| Formula | Symmetry | System | Functional | Remark | Result |
|---|---|---|---|---|---|
| YSc2GaN4 | P4/mmm, no. 123 | - | mBJ | - | hole effective mass (harmonic mean over directions) 0.423 m_e |
| ZrNb5CN5 | P3m1 | at 8 GPa | SevenNet-l3i5 (machine-learned potential) | - | volume per atom 11.0 Å^3/atom |
| GeSn5N8 | Pm, no. 6 | - | PBE+D3(BJ) | doubtful: the gap is so narrow that the bands may be inverted | effective mass of electrons 0.13 m_e |
| Ni3Cu3Sn2 | R-3m, no. 166 | at 2.5 GPa | PBE | - | length of lattice vector a 4.226 Å; lattice parameter c 20.96 Å; density ρ 9.280 g/cc; average distance from each atom to its closest neighbor 2.577 Å; distance from tin to the closest atom in its first coordination shell 2.570 Å; first-shell Sn bond distance (max.) 3.034 Å |
| Sb2Te3 (diantimony tritelluride) | - | two-dimensional (2D) nanosheet | HSE06 | - | ionisation energy 5.19 eV |
| CuIn5Se8 | F-43m, no. 216 | - | LDA | - | E_f -0.46 eV atom⁻¹ |
| GaBS2 | P-6m2, no. 187 | (0001)-plane biaxial strain: +1.2% | rev-vdW-DF2 | - | (0001) out-of-plane strain -0.391 % |
| SrGa2Se4 (strontium selenogallate) | Cccm, no. 66 | - | CHGNet 0.3.0 (machine-learned potential) | - | volume per atom 28.4 Å^3/atom |